First-principles data

AgBiTeSe [F-43m] by HSE06 → calculated least direct gap 1.50 eV
ZrZnBi₂ [P6mm, no. 183] by r2SCAN+rVV10 → net moment 0.00 μB per atom
Co₂IrSb [I-4m2, no. 119] by r²SCAN → volume 13.7 Å³ per atom
SrPrEuNbO₆ [P-1, no. 2] by r²SCAN (remark: not an altermagnet) → spin polarisation of a current along its best direction 0.00 %, largest altermagnetic splitting 0.00 eV, mean altermagnetic splitting 0.000 eV
ZrNbN₃ [R3c, no. 161] by r²SCAN → net moment 0.00 μB per atom
BiFe₄SbO₉ [Pmc2₁, no. 26] by r2SCAN+U → bulk modulus 90 GPa
Ca3SnO5 [Cmc21], no spin by r²SCAN → calculated least direct gap 3.24 eV
InSbO₃ [Pccn, no. 56] by r2SCAN+rVV10 → density 6.62 g/cm³, energy above competing phases 44 meV/atom, cohesive energy 4.43 eV/atom
RbB2F7 [C2], (010) surface by r²SCAN → surface energy 0.12 J/m²
Nb₄VTe₄ [Cm, no. 8] by r²SCAN → bulk modulus 54 GPa
Ba3Ni2O5 [Cmce] by r2SCAN+U → volume 17.2 Å³ per atom
Mg₃W₅Ag₂ [P4/mmm, no. 123] by r²SCAN → density 12.10 g/cm³, energy above competing phases 702 meV/atom, cohesive energy 4.46 eV/atom, states at Fermi level 0.42 per eV per atom
B₄O₅S [C2, no. 5] by r2SCAN+rVV10 → bulk modulus 40 GPa
CrTh₂N₄ [I4/mmm, no. 139], (103) surface plane, non-spin-polarized by GGA-PBEsol → surface energy 1.64 J/m²
Ca3N2 [R-3c] by HSE06 → calculated least direct gap 1.83 eV [lab value: Ca3N2 (α, anti-bixbyite, Ia-3): band gap 1.55 eV]
V₂AlAs₃ [P3, no. 143] by r2SCAN+rVV10 → largest atomic moment 1.78 μB, magnetisation 0.06 T, size of the spin polarisation at Fermi level 14 %, lead of parallel spins over the best other order -73 meV per magnetic atom